At the DFT-PBEsol level, RuOs2P12 [P-1] shows a speed of sound (longitudinal, polycrystalline) of 7.290 km/s, a polycrystalline transverse sound velocity of 4.333 km/s and an elastic Debye temperature θD of 573.8 K.

At the DFT-HSE06 level, monoclinic LaYFe₂CSi₂ [Cm] shows a speed of sound (longitudinal, polycrystalline) of 5.915 km/s, a polycrystalline transverse sound velocity of 3.510 km/s and an elastic Debye temperature θD of 457.4 K.

At the SG4 level, cubic Sr₂CoVO₆ (strontium cobalt vanadium oxide) [Fm3̄m] shows a speed of sound (longitudinal, polycrystalline) of 7.487 km/s, a polycrystalline transverse sound velocity of 4.223 km/s and an elastic Debye temperature θD of 634.4 K.

According to GFN1-xTB (tight binding), Al3Ga2NP4 [Imm2] has a speed of sound (longitudinal, polycrystalline) of 6.406 km/s, a polycrystalline transverse sound velocity of 3.587 km/s and an elastic Debye temperature θD of 439.2 K.

At the DFT-PBEsol level, VNbO4 [C2/m] shows a speed of sound (longitudinal, polycrystalline) of 7.461 km/s, a polycrystalline transverse sound velocity of 3.560 km/s and an elastic Debye temperature θD of 514.9 K.

At the DFT-PBEsol level, trigonal Cs₃RbNa₂As₂ (cesium rubidium sodium arsenide) [P3m1] shows a speed of sound (longitudinal, polycrystalline) of 2.425 km/s, a polycrystalline transverse sound velocity of 1.406 km/s and an elastic Debye temperature θD of 138.4 K.

According to DFT-PBEsol, Ba3OsRu2Rh3P6 [F222] has a speed of sound (longitudinal, polycrystalline) of 4.887 km/s, a polycrystalline transverse sound velocity of 2.761 km/s and an elastic Debye temperature θD of 340.6 K.

According to DFT-HSE06, rhombohedral Sr₂Ca₂Pt₂Pd intermetallic [R3m] has a speed of sound (longitudinal, polycrystalline) of 3.316 km/s, a polycrystalline transverse sound velocity of 1.767 km/s and an elastic Debye temperature θD of 196.6 K.

According to SevenNet-l3i5 (machine-learned potential), spinel MgGa2O4 [Fd-3m] has a speed of sound (longitudinal, polycrystalline) of 7.135 km/s, a polycrystalline transverse sound velocity of 3.750 km/s and an elastic Debye temperature θD of 565.0 K.

At the PET-OMAD-S (machine-learned potential) level, cubic Nb₄SnSe₈ (niobium tin selenide) [F4̄3m] shows a speed of sound (longitudinal, polycrystalline) of 3.701 km/s, a polycrystalline transverse sound velocity of 1.705 km/s and an elastic Debye temperature θD of 202.8 K.

At the DFT-PBEsol level, Be3HgTeS3 [R3m] shows a speed of sound (longitudinal, polycrystalline) of 4.873 km/s, a polycrystalline transverse sound velocity of 2.633 km/s and an elastic Debye temperature θD of 330.5 K.

At the DFT-PBEsol level, monoclinic ZrVS₄ (zirconium vanadium sulfide) [Pc] shows a speed of sound (longitudinal, polycrystalline) of 5.780 km/s, a polycrystalline transverse sound velocity of 3.058 km/s and an elastic Debye temperature θD of 386.7 K.

At the DFT-PBEsol level, orthorhombic Hf₅ZrFeAs₂ (hafnium zirconium iron arsenide) [Amm2] shows a speed of sound (longitudinal, polycrystalline) of 4.576 km/s, a polycrystalline transverse sound velocity of 2.578 km/s and an elastic Debye temperature θD of 324.3 K.

According to DFT-PBEsol, rhombohedral CsRbI₂Cl₁₂ [R3̄m] has a speed of sound (longitudinal, polycrystalline) of 2.081 km/s, a polycrystalline transverse sound velocity of 1.097 km/s and an elastic Debye temperature θD of 116.3 K.

According to DFT-r2SCAN, EuFe2Si2 [I4/mmm] (remark: doubtful: it relaxed to a cell whose proportions differ from the given one's by over 8%) has a speed of sound (longitudinal, polycrystalline) of 5.250 km/s, a polycrystalline transverse sound velocity of 3.049 km/s and an elastic Debye temperature θD of 398.6 K.

At the MACE-MPA-0 (machine-learned potential) level, cubic BaTaO₃ (barium tantalum oxide) [Pm3̄m] shows a speed of sound (longitudinal, polycrystalline) of 5.481 km/s, a polycrystalline transverse sound velocity of 2.894 km/s and an elastic Debye temperature θD of 398.4 K.